Computed values

1. Ta8Al7 [P42/mnm]: r²SCAN permittivity at 633 nm (ε1) 0.46, permittivity at 633 nm (ε2) 25
2. CsNaSnBr$_{4}$ [P2$_{1}$/m, monoclinic]: r2SCAN+rVV10 nearest neighbours (Na–Br) 2.70 Å, nearest neighbours (Sn–Br) 2.79 Å, nearest neighbours (Cs–Br) 3.39 Å
3. L10 PtZn: r²SCAN width of hyperbolic range 0.00 eV, mean interband ε2 from 800 to 2500 nm 10
4. Mo$_{5}$Cr [Cmmm, orthorhombic]: r²SCAN plasma frequency 5.30 eV, rms Fermi velocity 6.04 ×10⁵ m/s, resistivity times mean free path 11.6 ×10⁻¹⁶ Ω m², lowest plasma frequency 4.16 eV, highest plasma frequency 5.84 eV, resistivity times mean free path along best axis 9.36 ×10⁻¹⁶ Ω m²
5. Ca$_{2}$Ag$_{12}$Al$_{5}$ [R-3m, rhombohedral]: r²SCAN interband ε2 (3 eV) 6.8, interband ε2 (5 eV) 4.5
6. Sr3Al2As4 [Pnnm]: r2SCAN+rVV10 elastic constant (C44) 50.0 GPa, elastic constant (C55) 34.6 GPa, elastic constant (C66) 27.5 GPa
7. HfAgGa [P-6m2]: r²SCAN colour CIELAB (L*) 76, colour CIELAB (a*) 4, colour CIELAB (b*) 5, colour CIELAB (C*) 7
8. CaLaMgZn [P4mm]: r²SCAN electrons per atom (filled shells, La 5d) 2.8, band centre from the Fermi level (filled shells, La 5d) -1.27 eV, electrons per atom (filled shells, La 4f) 0.1, band centre from the Fermi level (filled shells, La 4f) -0.71 eV, electrons per atom (filled shells, Zn 3d) 10, band centre from the Fermi level (filled shells, Zn 3d) -7.12 eV